[TPSS] molybdic anhydride, atomically thin sheet, in-plane strain: +1%, biaxial: ionization energy = 8.59 eV
[PBE] platinum(IV) selenide, atomically thin sheet: ionization energy = 5.72 eV
[RPBE] Sn3SSe5, sheet, +1% biaxial strain in its plane (remark: doubtful): ionization energy = 6.02 eV
[PBE] germanium(II) sulfide, atomically thin sheet, in-plane strain: -2.4%, biaxial: ionization energy = 4.87 eV
[PBEsol] BeAl2S4, sheet: ionization energy = 5.17 eV
[PBEsol] MoS₃Se₃W₂, atomically thin sheet, uniaxially strained in-plane by +2.4%, normal to a shortest lattice vector (remark: doubtful): ionization energy = 5.40 eV
[HSE06@PBE] S₄SnZr, atomically thin sheet, in-plane strain: -0.5%, biaxial: ionization energy = 7.08 eV
[PBE+D3(BJ)] I₂SSb₂Se, atomically thin sheet, in-plane strain: +3%, biaxial: ionization energy = 6.08 eV
[PBEsol] lead monoselenide, atomically thin sheet, in-plane strain: -1%, biaxial: ionization energy = 4.28 eV
[LDA] Bi₃SbTe₆, atomically thin sheet, in-plane strain: +0.5%, biaxial: ionization energy = 5.29 eV
[SCAN] SSeSn, atomically thin sheet, in-plane strain: +1.2%, biaxial (remark: doubtful): ionization energy = 6.50 eV
[PBE] Sc₂SeTe₂, atomically thin sheet: ionization energy = 5.29 eV